We ran GGA-PBEsol on the (010) surface of SnGeSeTe [Cm] (10.4 Å film) and found that its surface energy is 0.35 J/m². When the (11-20) surface of ScNbC2 [R-3m] (6.3 Å film) is calculated with GGA-PBEsol, the surface energy is 3.11 J/m². When the (1 1 0) surface plane of CsCl-type cobalt monoaluminide (film 6.0 angstroms in thickness) is calculated with GGA-PBE (remark: doubtful: it includes the strain energy of another functional's geometry), the surface energy is 2.17 J/m². When the (10-10) surface plane of Nb2CN [#164] (film 10.4 angstroms in thickness) is calculated with LDA (VWN) (remark: doubtful: it includes the strain energy of another functional's geometry), the surface energy is 2.82 J/m². When the (11-20) surface plane of WMoN2 [#156] (film 7.3 angstroms in thickness) is calculated with GGA-PBEsol, the surface energy is 1.59 J/m². When the (0 0 1) surface plane of elemental iron (Fe) [#225] (film 3.4 angstroms in thickness) is calculated with GGA-PBEsol (remark: doubtful), the surface energy is 2.83 J/m². When Fe (bcc, Im-3m) is measured, the mean surface energy is 2.1 J/m². When the (0 1 0) surface plane of WSiC2 [#31] (film 6.6 angstroms in thickness) is calculated with MACE-MPA-0 (machine-learned potential), the surface energy is 3.02 J/m². When the (0 1 0) surface plane of CoNiSi2 [#31] (film 5.2 angstroms in thickness) is calculated with r²SCAN (remark: doubtful: it includes the strain energy of another functional's geometry), the surface energy is 2.77 J/m².